Calculated properties

CoSi2 (space group Fm-3m), free-standing 1.13 nm thick (110) film, 6 atomic layers, with 5 H atoms/nm² adsorbed in an ordered layer on the top face by r2SCAN -> density of states at the Fermi energy per conductor atom 0.388 states/(eV atom)
wurtzite AlN (space group P63mc), Au on Al's site, charge -1, spin 1/2, about C3v symmetry, nucleus: N with 3 Al at 1.86 Å and 1 Au at 2.15 Å, 2.15 Å from the atom with the most spin by DD-PBE0 on HSE06 geometries -> ¹⁴N isotropic hyperfine coupling constant 20.9 MHz, axial part b of the ¹⁴N hyperfine interaction (A∥ = a_iso + 2b) 15.2 MHz, ¹⁴N nuclear quadrupole coupling constant 3.52 MHz, local spin population from Voronoi analysis 0.298 electrons
a-InZnO (In:Zn = 1:2), O atom (bonded to 2 In and 2 Zn; 2.84 Å from the defect) at an O vacancy holding two H (charge +2; as one H on metal and a hydroxyl; the missing O was bonded to 2 In and 1 Zn; nearest metals Zn at 1.9 Å, In at 2.0 Å, In at 2.0 Å, In at 3.2 Å and Zn at 3.9 Å) by LAK on r2SCAN geometries (remark: such values missed their lab check; a learned potential made the glass) -> nuclear quadrupole coupling constant C_Q of ¹⁷O -3.38 MHz
gaseous AsClBr, name: bromochloroarsenic by G0W0@ωB97X-D3(BJ)//ωB97X-D3(BJ) (remark: not checked against measurements) -> binding energy of occupied level 7, counted from the highest, with levels of like energy grouped 13.1 eV, binding energy of occupied level 8, counted from the highest, with levels of like energy grouped 13.9 eV, binding energy of occupied level 9, counted from the highest, with levels of like energy grouped 18.7 eV, binding energy of occupied level 10, counted from the highest, with levels of like energy grouped 19.6 eV, binding energy of occupied level 11, counted from the highest, with levels of like energy grouped 24.6 eV, binding energy of occupied level 12, counted from the highest, with levels of like energy grouped 25.9 eV
NbN/Al0.86B0.14N/NbN stack in short circuit ((0001)-oriented wurtzite film, N-terminated (111) electrodes), 8 cation planes thick, ordered alloy with zigzag chains of the rarer cation, rock-salt NbN strained to fit the film, single domain by r2SCAN+rVV10 (remark: not checked against measurements; an electrode reconstructed; an interface reacted) -> out-of-plane polarization change ΔPz from the layered hexagonal phase to the film-center structure at zero field 135.9 μC/cm2, electric displacement at the centre of the film 133.6 μC/cm2, out-of-plane strain εzz in the middle of the film (vs. bulk at the same in-plane lattice constants) 0.1 %
amorphous In-Ga oxide (In:Ga = 1:5), O atom (bonded to 3 Ga; to 1 In and 2 Ga without the defect; 3.76 Å from the defect) at an O vacancy with two H 4.0 and 5.8 Å away (charge +2; as one H on metal and a hydroxyl; the missing O was bonded to 3 Ga; the metals nearest to the vacant site are Ga at 2.1 Å, Ga at 2.2 Å, Ga at 2.6 Å, Ga at 2.8 Å and Ga at 3.0 Å) by LAK on r2SCAN geometries (remark: such values missed their lab check; a learned potential made the glass; includes a lasting rearrangement of the glass) -> nuclear quadrupole coupling constant C_Q of ¹⁷O 5.49 MHz
amorphous mixed oxide of indium, gallium and zinc in the atomic proportions 1:2:1, Zn atom (bonded to 4 O; to 5 O without the defect; 3.19 Å from the defect) at an O vacancy holding one H (charge +1; as H on metal; the missing O was bonded to 1 In and 2 Ga; nearest metals Ga at 1.6 Å, Ga at 2.8 Å, In at 2.8 Å, In at 2.9 Å and Zn at 3.2 Å) by LAK on r2SCAN geometries (remark: such values missed their lab check; a learned potential made the glass) -> electric quadrupole interaction constant C_Q(⁶⁷Zn) 18.2 MHz
amorphous-phase Ga2O3, O atom (bonded to 3 Ga at 1.88 to 1.96 Å), defect-free, quenched sample 7 by r2SCAN with semicore states (remark: such values missed their lab check; a learned potential made the glass) -> nuclear quadrupole coupling constant C_Q of ¹⁷O 4.45 MHz
SiO2/Si(111) (model 2), O atom (bonded to 2 Si at 1.61 to 1.66 Å with an angle of 140°; 3.8 Å from the defect's centre; at the interface) at a Si dangling bond (backed by three Si, a centre of the Pb family) (charge 0; spin moment 1 μB; 1.6 Å into the Si from the interface) in a stack by PBEsol ΔSCF on HSE06 geometries (remark: atoms' shifts narrowly missed their lab check; one small model of the interface; the mean of any spin-split line) -> O 1s binding energy shift relative to the average inside the defect-free amorphous SiO2 -1.02 eV
interstitial O at the Σ3 (111)[1-10] symmetric tilt grain boundary in diamond-cubic Si, charge 0, one solute atom per 1.16 nm² by PBEsol (remark: not checked against measurements) -> solute trapping energy at the most stable trap site relative to an interstitial site in bulk Si, negative if trapped 0.00 eV
GaN in the flat-layer P6_3/mmc-type hexagonal structure (planarity imposed), with Mg on 16.7% and Si on 16.7% of cation sites, clamped to the wurtzite phase's (0001) plane at -2% biaxial strain, one quasi-random Ga32Mg8Si8N48 cell by HSE06 on r2SCAN+rVV10 geometries (remark: this method missed its lab check) -> calculated Eg (counting any defect levels) 2.89 eV
the reaction SiCl4* → SiCl3* + Cl* on Co/Si-terminated CoSi(100) precovered with 1.3 iPr-amd per nm², 1.56 nm² cell, iPr-amd: N,N'-diisopropylacetamidinate by harmonic transition-state theory on RPBE//rev-vdW-DF2 (remark: any barrier to entering the layer is left out; DFT didn't follow the whole path; may be too fast, as any rise to the separated fragments isn't counted) -> log₁₀ of the reaction probability per gas-surface collision at 300 °C, without blocking by the layer -21.6